{"formula": "tetragonal Na₂LiPd₄In intermetallic", "sg": "P4/mmm", "xc": "DFT-r2SCAN", "formation energy per atom [eV per atom]": -0.34}
{"formula": "triclinic Br₂NO₂Rb₃", "sg": "P1", "xc": "r²SCAN+rVV10", "pressure derivative of the average refractive index (dn/dP) [10⁻³ per GPa]": 23.89, "maximum stress-optic coefficient [per TPa]": 32.7, "maximum acousto-optic figure of merit M_2 for longitudinal waves [10⁻¹⁵ s³/kg]": 17.79, "maximum Brillouin figure of merit n⁷p²/(ρv) [10⁻⁹ m² s/kg]": 182.4}
{"formula": "hexagonal RaPdTl intermetallic", "sg": "P6̄2m", "xc": "DFT-r2SCAN", "magnetic moment [μB/atom]": 0.00}
{"formula": "hexagonal niobium manganese germanide NbMnGe", "sg": "P6̄2m", "xc": "DFT-r2SCAN", "degree of spin polarization of the current [%]": 0.0, "smallest unscreened plasma frequency for any polarisation direction [eV]": 2.15, "largest plasma energy ħω_p along any direction [eV]": 2.37, "resistivity × mean free path (ρλ) [10⁻¹⁶ Ω m²]": 24.1, "ρλ along the best axis [10⁻¹⁶ Ω m²]": 23.9, "ρλ figure of merit along the least favorable axis [10⁻¹⁶ Ω m²]": 24.4}
{"formula": "Sr2InTaO6", "sg": "I4/m", "xc": "DFT-HSE06", "magnetic moment [μB/atom]": 0.00}
{"formula": "B6As", "sg": "R-3m", "xc": "DFT-r2SCAN", "magnetic moment [μB/atom]": 0.00}
{"formula": "tetragonal AsFSrZn", "sg": "P4/nmm", "xc": "r²SCAN+rVV10", "mean atomic volume [Å³ per atom]": 18.8}
{"formula": "hexagonal Rb₂Pt intermetallic", "sg": "P6₃/mmc", "xc": "DFT-HSE06", "calculated energy gap [eV]": 2.18}